According to r²SCAN, Ca3MgRh8 (No. 160) has an ε_2 at 0.5 eV excluding the intraband (Drude) term of 69, an ε_2 at 0.75 eV excluding the intraband (Drude) term of 51, an ε_2 at 1 eV excluding the intraband (Drude) term of 55, an ε_2 at 1.25 eV excluding the intraband (Drude) term of 63, an ε_2 at 1.5 eV excluding the intraband (Drude) term of 44 and an ε_2 at 2 eV excluding the intraband (Drude) term of 17.
According to r²SCAN, Hf11Ga10 (No. 139) has an ε_2 at 3 eV excluding the intraband (Drude) term of 13 and an ε_2 at 5 eV excluding the intraband (Drude) term of 11.
At the r²SCAN level, NbMnRuGe (No. 216) shows an ε_2 at 0.5 eV excluding the intraband (Drude) term of 0.03, an ε_2 at 0.75 eV excluding the intraband (Drude) term of 0.23, an ε_2 at 1 eV excluding the intraband (Drude) term of 2.1, an ε_2 at 1.25 eV excluding the intraband (Drude) term of 5.5, an ε_2 at 1.5 eV excluding the intraband (Drude) term of 15 and an ε_2 at 2 eV excluding the intraband (Drude) term of 34.
According to r²SCAN, Cr2CoRu (No. 47) has an ε_2 at 0.5 eV excluding the intraband (Drude) term of 71, an ε_2 at 0.75 eV excluding the intraband (Drude) term of 42, an ε_2 at 1 eV excluding the intraband (Drude) term of 26, an ε_2 at 1.25 eV excluding the intraband (Drude) term of 26, an ε_2 at 1.5 eV excluding the intraband (Drude) term of 30 and an ε_2 at 2 eV excluding the intraband (Drude) term of 33.
According to r2SCAN+rVV10, Bi3OTe3 (P63/m) has an ε_2 at 3 eV excluding the intraband (Drude) term of 23 and an ε_2 at 5 eV excluding the intraband (Drude) term of 2.7.
According to r²SCAN, PdCu2Zn4 (No. 139) has an ε_2 at 0.5 eV excluding the intraband (Drude) term of 91, an ε_2 at 0.75 eV excluding the intraband (Drude) term of 56, an ε_2 at 1 eV excluding the intraband (Drude) term of 32, an ε_2 at 1.25 eV excluding the intraband (Drude) term of 28, an ε_2 at 1.5 eV excluding the intraband (Drude) term of 13 and an ε_2 at 2 eV excluding the intraband (Drude) term of 5.1.
At the r²SCAN level, Mg3Ag7In2 (No. 139) shows an ε_2 at 3 eV excluding the intraband (Drude) term of 9.2 and an ε_2 at 5 eV excluding the intraband (Drude) term of 2.2.
According to r²SCAN, Sc2Ag4Zn5 (No. 69) has an ε_2 at 3 eV excluding the intraband (Drude) term of 9.9 and an ε_2 at 5 eV excluding the intraband (Drude) term of 6.1.